AuMgNNi2 (space group P4/mmm, tetragonal), substitutional cadmium impurity at the magnesium site (Cd(Mg)), 1 in every 6 substituted by HSE06 hybrid DFT => N(E) within ~0.4 eV of E_F 0.348 states/eV per atom
Nb5S2 (space group I4/mmm, tetragonal), neutral vacancy on the niobium sublattice (V(Nb)) (4-fold site), calculated in a cell of 35 atoms by DFT (PBEsol) => N(E) within ~0.4 eV of E_F 0.683 states/eV per atom
Ni2CuAl3 (space group P21/m), neutral Ni vacancy (site 1 of 2), 24-atom cell by HISS => N(E) within ~0.4 eV of E_F 0.212 states/eV per atom
Ba2Cu3LaO7 (space group P4mm, tetragonal), substitutional chlorine impurity at the oxygen site (Cl(O)) (site 3 of 4), 1 in every 28 substituted by DFT (PBEsol) => N(E) within ~0.4 eV of E_F 0.360 states/eV per atom
ScNi6Ge4 (space group P-6m2), Bi substituting for Ge (9-fold site), 1 in 12 by HSE06 hybrid DFT (remark: doubtful: the average over energy may be far from the value at the Fermi level itself, and can even change the other way) => N(E) within ~0.4 eV of E_F 0.392 states/eV per atom
CoCuPdSn (space group P3m1, trigonal) by r2SCAN+rVV10 => N(E) within ~0.4 eV of E_F 0.938 states/eV per atom
Hf3OZr (space group P1, triclinic), neutral vacancy on the zirconium sublattice (V(Zr)) (13-fold site), calculated in a cell of 30 atoms by DFT (PBEsol) => N(E) within ~0.4 eV of E_F 0.707 states/eV per atom
Ca4Au5Si3 (space group Cm) by mBEEF (remark: doubtful: the average over energy may be far from the value at the Fermi level itself, and can even change the other way) => N(E) within ~0.4 eV of E_F 0.316 states/eV per atom
BaZnAlSi2 (space group I-4m2), neutral Si vacancy, 25-atom cell by r2SCAN+SOC => N(E) within ~0.4 eV of E_F 0.322 states/eV per atom
Ga2LaSr (space group P-1, triclinic), neutral native strontium interstitial (Sr(i)), calculated in a cell of 32 atoms by DFT (PBEsol) => N(E) within ~0.4 eV of E_F 0.750 states/eV per atom
Ag5AuPt9 (space group Cm, monoclinic) by SOGGA => N(E) within ~0.4 eV of E_F 0.852 states/eV per atom
Al6Ge4PtY2 (space group R-3m, rhombohedral), neutral antisite germanium on the aluminum sublattice (Ge(Al)) (next to 3 Ge and 1 Pt), calculated in a cell of 52 atoms by HSE06 hybrid DFT => N(E) within ~0.4 eV of E_F 0.228 states/eV per atom